1. trigonal Sb2Te3 (space group No. 164), uniaxial [1-100] strain of +3%: SCAN+rVV10 (remark: doubtful: the gap is so narrow that the bands may be crossed or inverted) calculated band gap 0.1 eV [measured: unstrained Sb2Te3 (phase not stated): band gap 0.3 eV (thermal gap, slowly crystallized samples; zero gap also reported)]
2. trigonal TaMoFe4 (space group No. 164): MACE-MPA-0 (machine-learned potential) elastic constant C44 68.84 GPa, Poisson's ratio (Hill average) 0.325, longitudinal speed of sound in a polycrystal 5.197 km/s, transverse speed of sound in a polycrystal 2.647 km/s, elastic Debye temperature 378.1 K
3. Ti3MoCo2 (space group P-3m1): GGA-PBEsol density 7.359 g/cm³, mean distance to the nearest neighbour 2.537 Å, lattice constant a 4.240 Å, lattice constant c 10.36 Å, mean distance from the Co site to its first shell of neighbours 2.726 Å
4. trigonal Zn8SSe7 (space group No. 156): r²SCAN energy of formation -0.9 eV per atom
5. tetragonal Au2CuGa (space group No. 123): DFT-LDA volume 15 Å³ per atom
6. orthorhombic C5H7I2N5 (space group No. 62): HSE06+D3 density 2.504 g/cm³, mean distance to the nearest neighbour 1.248 Å, lattice constant a 13.83 Å, lattice constant b 7.136 Å, lattice constant c 10.51 Å, mean distance from the I site to its first shell of neighbours 2.431 Å
7. tetragonal YPb2 (space group No. 141): DFT-LDA density of states within about 0.2 eV of the Fermi level 0.581 states/eV per atom
8. Pb6HgSTe6 (space group R3m): HSE calculated band gap 0.7 eV
9. cubic Sc2PdCu (space group No. 225): vdW-DF3-opt1 density of states within about 0.2 eV of the Fermi level 0.735 states/eV per atom, mean Fermi velocity 4.848 10⁵ m/s, shear modulus (Hill average) 40.07 GPa, Young's modulus (Hill average) 107.5 GPa, elastic constant C11 152.9 GPa, elastic constant C12 92.30 GPa
10. Fe5Si7 (space group I4mm): MACE-MPA-0 (machine-learned potential) elastic constant C44 90.10 GPa, Poisson's ratio (Hill average) 0.264, longitudinal speed of sound in a polycrystal 7.060 km/s, transverse speed of sound in a polycrystal 3.999 km/s, elastic Debye temperature 567.1 K
11. rhombohedral V3RuNi3Si5 (space group No. 160): GGA-PBEsol net moment 0.0 μB per atom
12. PuIr2Si2 (space group P4/nmm), +2.25% uniaxial strain along [110]: optB86b-vdW (remark: not the ground state) net moment 1.0 μB per atom